Computed values

We ran r²SCAN+rVV10//rev-vdW-DF2 on Al(Me-amd)I2 surface species on Al/Sc-terminated Al3Sc(111) (Me-amd: N,N'-dimethylacetamidinate) (remark: the same calculation in rev-vdW-DF2 missed its lab check; an adsorbate has partly split; some starts fell apart, so it may be short-lived) and found that its ΔE_ads (negative for stable adsorption) is -2.07 eV and its formation energy relative to Al(s), CH4(g), NH3(g), HI(g) and H2(g) is -0.45 eV. When Mn on Ga's site next to interstitial H in wurtzite GaN (P63mc) (charge 0, C3v symmetry, local vibrational mode: the 3rd highest of 3, mostly of atoms other than the defect's H, in a phonon gap) is calculated with PBEsol at r²SCAN's lattice (remark: its lab check passed, but had no case like this), the harmonic wavenumber is 480 1/cm.